We ran r2SCAN meta-GGA on monoclinic Ba₃CuAg₂O₆ (barium copper silver oxide) (space group #12) and found that its density is 6.723 g/cm³, its mean distance to the nearest neighbour is 2.210 Å, its lattice constant a is 9.480 Å, its lattice constant b is 5.913 Å, its lattice constant c is 6.984 Å and its β of the conventional cell is 96.54 °.

When monoclinic BaSrScNbO₆ (space group #8) (biaxially strained by -0.5% in the (001) plane) is calculated with RS-DDH, the calculated smallest direct gap is 4.894 eV.

When β-tellurium trioxide (under uniaxial strain of +2% in the [0001] direction) is calculated with r2SCAN meta-GGA, the calculated smallest direct gap is 1.826 eV.

We ran HSE06 hybrid DFT on monoclinic Sr₂MgAlIn₂ intermetallic (space group #8) (under uniaxial strain of +2.25% in the [010] direction) and found that its volume is 29.3 Å³/atom.

When HfV2B6 (space group P6/mmm) is calculated with r2SCAN meta-GGA, the resistivity at 300 K is 11.3 μΩ cm.

When ScMgAlO4 (space group R3m) is calculated with r2SCAN meta-GGA, the volume is 10.7 Å³/atom.

We ran r2SCAN meta-GGA on Ba2CaZn3O3S3 (space group R3) (-4.5% biaxial strain in the (0001) plane) and found that its static dielectric constant is 10.3.

When AuAgSe4 (space group P2/c) is calculated with vdW-DF3-opt2, the formation energy is -0.06 eV/atom.

We ran B3PW91 on rhombohedral HgGa₄Sb₄Te (space group #160) and found that its calculated band gap is 0.68 eV.

We ran r2SCAN meta-GGA on Mg2Zn2SSe3 (space group P3m1) (-2% uniaxial strain along [11-20]) and found that its mean transverse strain is 0.606 %.

When rhombohedral MoAu₄ intermetallic (space group #166) is calculated with r2SCAN meta-GGA, the volume is 17.1 Å³/atom.

We ran r²SCAN+D3(BJ)-ATM on orthorhombic Ag₂ScF₅ (silver scandium fluoride) (space group #71) (at 6 GPa) and found that its calculated band gap is 1.94 eV.

When kesterite copper cadmium germanium selenide is calculated with r²SCANh, the volume is 23.1 Å³/atom.

We ran DFT-LDA on PdCuZn4 (space group C2/m) and found that its density of states within about 0.2 eV of the Fermi level is 0.278 states/eV per atom.

We ran DD-r²SCANH+SOC on orthorhombic Sr₂CdP₂ (strontium cadmium phosphide) (space group #36) and found that its calculated smallest direct gap is 1.910 eV.

We ran HSE06 hybrid DFT on tetragonal RuPdNi₂Ge₂ (ruthenium palladium nickel germanide) (space group #99) and found that its density of states within about 0.2 eV of the Fermi level is 0.286 states/eV per atom.

We ran PBEsol+D3(BJ) on monoclinic Cs₃KAu₂P₂ (cesium potassium gold phosphide) (space group #6) and found that its formation energy is -0.47 eV/atom.

When orthorhombic InAl₂PSb₂ (space group #44) is calculated with GAM, the calculated band gap is 0.73 eV.

When 3R-molybdenum disulfide (+3.6% shear deformation between [11̄00] and [0001]) is calculated with rSCAN, the calculated band gap is 1.08 eV.

When half-Heusler TiIrAs (biaxially strained by +1% in the (001) plane) is calculated with DFT-LDA, the energy relative to the unstrained cell is 1.969 meV/atom and the mean in-plane stress, positive in tension is 2.189 GPa.

When monoclinic ordered Sn₀.₂₅Si₀.₇₅O₂ (space group #12) is calculated with DFT (PBEsol), the lowest optical phonon at the zone centre (negative if imaginary) is 172.8 cm⁻¹, the mean lattice thermal conductivity at 300 K is 18.29 W/(m K) and the mean lattice thermal conductivity at 300 K with a single isotope of each element is 18.75 W/(m K).

We ran DFT-LDA on rhombohedral Ca₂NBr (calcium nitride bromide) (space group #166) and found that its volume is 19.0 Å³/atom.

When NbPd6Zn (space group P4/mmm) is calculated with PBEsol+DMFT, the calculated band gap is 0.00 eV.

We ran r2SCAN meta-GGA on NbTiMo2 (space group F-43m) and found that its density is 8.531 g/cm³, its mean distance to the nearest neighbour is 2.760 Å, its lattice constant a is 6.374 Å and its mean distance from the Ti site to its 8 nearest neighbours is 2.760 Å.